Calculated properties

With r²SCAN, we obtain for an O atom (bonded to 2 In and 2 Zn; 2.10 Å from the defect) at interstitial H (charge +1; as a hydroxyl; nearest metals Zn at 2.2 Å, Zn at 2.3 Å, In at 2.7 Å, In at 2.8 Å and Zn at 2.9 Å) in amorphous indium zinc oxide with an atomic In:Zn ratio of 1:3 (remark: such values missed their lab check; a learned potential made the glass) a quadrupole coupling C_Q of ¹⁷O of 3.20 MHz and a field-gradient asymmetry η of 0.13.

Calculations on diffusion of the Al vacancy along the (112)[1-10] symmetric tilt grain boundary in θ-CuAl2 with r²SCAN (remark: not checked against measurements) yield a segregation energy from the same defect in bulk CuAl2 (negative if bound) of -1.24 eV.

Calculations on a Si atom (bonded to 4 Si at 2.35 to 2.44 Å; 3.8 Å from the defect's centre; 3.2 Å into the Si from the interface) at a Si vacancy (charge 0; 0.6 Å into the Si from the interface) in a stack of Si(001) with an overlayer of Si₄O₅N₂ with PBEsol ΔSCF on HSE06 geometries (remark: atoms' shifts narrowly missed their lab check; one small model of the interface; atoms move off their sites; the frozen core made Si's shifts 12% too large in test molecules) yield a core-level Si 2p binding-energy shift (relative to the mean line inside the Si without the defect) of 0.08 eV, an initial-state part of the Si 2p shift (relative to the mean line inside the Si without the defect) of 0.13 eV and a final-state (screening) part of the Si 2p shift (relative to the mean line inside the Si without the defect) of -0.05 eV.

With transition-state theory on r²SCAN+rVV10, we obtain for the reaction HfCl4 → HfCl3* + Cl* at a full inhibitor layer of 3-hexyne (bound by hexyne → C6H9* + ½ H2; 3.2 per nm²) on pristine Ru(0001) (1.57 nm² cell, gas at 10 Pa) (remark: not checked against measurements; an unconfirmed saddle; the product can fall back, so it assumes a further step that takes 1 s; with estimated vibrations) a log10 of the net rate per site in s⁻¹, ignoring competing reactions (150 °C) of -16.3, a log10 of the net rate per site in s⁻¹, ignoring competing reactions (250 °C) of -15.7 and a log10 of the net rate per site in s⁻¹, ignoring competing reactions (350 °C) of -15.3.

Calculations on a 3-atom Rh cluster on Si(111), with one H on each top Si atom (lowest form found, including any reaction with the surface) with rev-vdW-DF2 (remark: the same calculation in r2SCAN+rVV10 missed its lab check; it reacts with the surface, and a lower structure may well be missing) yield a binding energy per atom against isolated adatoms (positive if bound) of 0.71 eV, an energy per atom relative to the bulk metal of 0.58 eV and a binding energy per atom against free atoms (positive if bound) of 5.53 eV.

Calculations on an O atom (bonded to 4 In; 3.81 Å from the defect) at an O vacancy holding one H (charge -1; as H on metal; the missing O was bonded to 1 In and 2 Zn; nearest metals Zn at 1.9 Å, In at 2.4 Å, Zn at 2.8 Å, Ga at 3.2 Å and Ga at 3.4 Å) in low-density a-InGaZnO₄ model with ρ = 5.24 g·cm⁻³ with r²SCAN (remark: such values missed their lab check; a learned potential made the glass; metals trap two of the electrons, and in HSE06 such forms are almost never as stable as charge +1; the sign means little, as η is near 1) yield a quadrupole coupling C_Q of ¹⁷O of 2.46 MHz and a field-gradient asymmetry η of 0.97.

With r²SCAN+rVV10, we obtain for barium-doped ZrO₂, antipolar orthorhombic phase (Pbca), 3.12% of cation sites doped, 1.56% of oxygen sites vacant as compensation (clamped to the polar phase's (111) plane at -2% biaxial strain, in its own lowest orientation, one quasi-random Zr31BaO63 cell) a mean Bader charge of Ba of 1.53 e, a mean Bader charge of Zr of 2.68 e and a mean Bader charge of O of -1.34 e.

With ωB97M-V//ωB97X-D3(BJ), we obtain for the gas-phase dissociation SnCl2(CO)⁺ → SnCl(CO) + Cl⁺ (remark: not checked against measurements) a dissociation energy at 0 K of 7.47 eV.